With HSEsol, we obtain for SrAgGa (space group Imm2) a density of states within about 0.2 eV of the Fermi level of 0.398 states/eV per atom.
Calculations on tetragonal Mg2YCu2 (space group I4/mmm, tetragonal) (lattice fixed to that of Mg2YPd2) with r2SCAN+rVV10 yield a density of states within about 0.2 eV of the Fermi level of 0.546 states/eV per atom.
Calculations on triclinic BiTe2 (space group P-1, triclinic) with PBEsol+D3(BJ) yield a density of states within about 0.2 eV of the Fermi level of 0.420 states/eV per atom.
Calculations on tetragonal LaGe2 (space group I41/amd, tetragonal) (lattice fixed to that of LaSi2) with PBEsol yield a density of states within about 0.2 eV of the Fermi level of 0.472 states/eV per atom.
Calculations on tetragonal TaNbRu4Pt2 (space group I4/mmm, tetragonal) with HSE06 yield a density of states within about 0.2 eV of the Fermi level of 0.476 states/eV per atom.
With r2SCAN, we obtain for cubic PtAlSn (space group F-43m, cubic) a density of states within about 0.2 eV of the Fermi level of 0.321 states/eV per atom and a mean Fermi velocity of 10.46 10⁵ m/s.
Calculations on hexagonal BaZnGe (space group P63/mmc, hexagonal) (lattice fixed to that of CaZnGe) with PBEsol yield a density of states within about 0.2 eV of the Fermi level of 0.210 states/eV per atom.
Calculations on Mg2Y (space group Fd-3m) with HSE06 yield a density of states within about 0.2 eV of the Fermi level of 0.734 states/eV per atom.